{"compound": "MgAg2", "space_group": "Fd-3m", "system": "on the lattice of MgCu2", "method": "rVV10", "density of states within about 0.2 eV of the Fermi level [states/eV per atom]": 0.420}
{"compound": "HfTi2MoN4 (hafnium titanium molybdenum nitride)", "space_group": "P4/mmm, No. 123", "method": "PBE", "density of states within about 0.2 eV of the Fermi level [states/eV per atom]": 0.494}
{"compound": "Cr2AlNbSe6 (chromium aluminum niobium selenide)", "space_group": "R3, No. 146", "method": "revPBE", "density of states within about 0.2 eV of the Fermi level [states/eV per atom]": 0.284, "spin polarisation near the Fermi level [%]": -76.62, "largest spin moment on one atom [μB]": 2.551}
{"compound": "HfNbVSi6 (hafnium niobium vanadium silicide)", "space_group": "P2, No. 3", "method": "rev-vdW-DF2", "density of states within about 0.2 eV of the Fermi level [states/eV per atom]": 0.275}